First-principles data

Pd2Au5Ag2 intermetallic [C2/m, monoclinic], (1 0 0) surface plane, 8.5 Å film by r2SCAN meta-GGA (remark: doubtful) → E_vac − EF 4.8 eV
RbCuCl3 [I4/mcm], (100) surface, 7.0 Å film by DFT (PBEsol) (remark: doubtful) → E_vac − EF 6.3 eV
tantalum tungsten nitride TaWN2 [P3m1, trigonal], (11-20) surface plane, 6.0 Å film by DFT (PBEsol) → E_vac − EF 4.1 eV
Hf4CN(1 0 0) surface [I41md, tetragonal], 11.3 Å film by r2SCAN meta-GGA → E_vac − EF 3.6 eV
WPt3Ni intermetallic, thin film exposing the (010) face, about 14 Å thick (on the ordered crystal's own axes), with Au for the outermost Pt by optB86b-vdW → E_vac − EF 5.4 eV
ε-Ti2N(1 1 0) surface, 3.5 Å film by BEEF-vdW → E_vac − EF 3.8 eV
TaCo4Al3 intermetallic [I4/mmm, tetragonal], (1 0 0) surface plane, 4.1 Å film by HSE12 (remark: doubtful) → E_vac − EF 4.7 eV
zirconium aluminum silicide Zr2AlSi2 [Immm, orthorhombic], (1 0 0) surface plane, 5.8 Å film by DFT-LDA → E_vac − EF 4.5 eV
YZnGa3 intermetallic [I4mm, tetragonal], (1 0 0) surface plane, 12.5 Å film by DFT-LDA → E_vac − EF 4.3 eV
Ta2BSe2 [R-3m, rhombohedral], two-dimensional (2D) nanosheet, 1 layer by HSE06+D3(BJ) (remark: doubtful) → E_vac − EF 5.3 eV
Pd3Ag2Sn [Cmmm], (010) surface, 6.1 Å film by r2SCAN+SOC → E_vac − EF 4.3 eV
SrCaRhGa [R3m], (11-20) surface, 6.4 Å film by HSE06 hybrid DFT → E_vac − EF 3.0 eV
Sc2Ru3In [Cmmm], (100) surface, 8.8 Å film by HSE06 hybrid DFT → E_vac − EF 4.3 eV
tantalum ruthenium rhodium germanide TaRuRhGe [I-4m2, tetragonal], (1 0 0) surface plane, 6.0 Å film by HSE12s+SOC → E_vac − EF 4.6 eV
zirconium titanium nitride ZrTiN [Pmmn, orthorhombic], (1 0 0) surface plane, 9.5 Å film by DFT-LDA → E_vac − EF 3.1 eV
NbRuNiAl intermetallic [F-43m, cubic], (1 1 0) surface plane, 6.4 Å film by DFT (PBEsol) → E_vac − EF 4.4 eV